Computed values

1. YPtBi [F-43m]: RPBE (remark: without LO-TO splitting) top zone-centre optical mode 150 cm⁻¹
2. Ba2 Li2 Mg2 O5 [P-3m1, No. 164]: DFT (PBEsol) m_e* 0.70 m0
3. N5 Nb4 Ta1 [Amm2, No. 38]: DFT (PBEsol) unit-cell edge length a 2.859 Å, b-axis length 2.933 Å, unit cell dimension c 25.39 Å, ρ 9.710 g/cm³, average distance from each atom to its closest neighbor 2.212 Å, shortest center-to-vertex distance in the Ta coordination polyhedron 2.200 Å
4. S1 Se1 Zr1, freestanding sheet, -0.8% equibiaxial in-plane strain: WC electron affinity χ 5.23 eV